Crystal; Space group; Theory; Result
Cu3Mg2TaO6; C2/m, #12; r2SCAN+U; cell volume per atom 11.8 Å^3/atom
NaLiZn4In2Te8; P-4, #81; a photodiode's simulation (drift-diffusion, with HSE06's gap and AMSET on r2SCAN's bands); "PD bandwidth 36.21 GHz; bandwidth-efficiency product (BEP) 36.18 GHz; saturation current density J_sat 5519.4 A/cm²; QE (λ = 470 nm) 100 %"
L10 MgIn; -; r2SCAN, from the optical spectrum; Drude plasma frequency 9.61 eV
LiTiOF3; Pc, #7; r2SCANh, of the electrons alone, at long wavelengths; "optical anisotropy Δn 0.343; index of refraction 1.740"